First-principles data

| Compound | Symmetry | Case | Method | CBM effective mass [m0] |
|---|---|---|---|---|
| In2AlB2N5 | Cm | - | r2SCAN | 0.29 |
| KSnAs | P63mc | -1% biaxial strain in the (10-10) plane | PBEsol | 0.10 |